{"formula": "Rb2CaVCl6", "sg": "Fm-3m", "xc": "r2SCAN+U+rVV10 shifted to the HSE06 gap", "onset of direct absorption at 10 per μm [eV]": 5.40, "direct absorption at 589 nm [per μm]": 0.00, "efficiency of an ideal solar cell 0.5 μm thick by direct absorption [%]": 0.0}